Computed values

Crystal	Symmetry	Method	Remark	Formation energy per atom [eV/atom]	observed
Co₂NbSb	Fm-3m, cubic	RPA@PBEsol	doubtful: it includes the strain energy of another functional's geometry	0.01	-
In₃BP₄	Amm2, orthorhombic	HSE06	doubtful: it includes the strain energy of another functional's geometry	-0.05	-
Cr₄YC₄	I4/m, tetragonal	SevenNet-0 (machine-learned potential)	-	-0.30	-
Ni₃C	P6₃22, hexagonal	RPA@r2SCAN	-	0.13	Ni3C (R-3c): formation enthalpy 9.2 kcal/mol (298 K)
AlCuAgMn	F-43m, cubic	PBEsol	-	0.02	-
Zr3ReAl3Si2	P-62m	r²SCAN	-	-0.63	-
GaIn₅N₃As₃	Cm, monoclinic	PBEsol	-	0.02	-
Cu2HgSnSeS2Te	Cm	PET-OMAD-S (machine-learned potential)	-	-0.24	-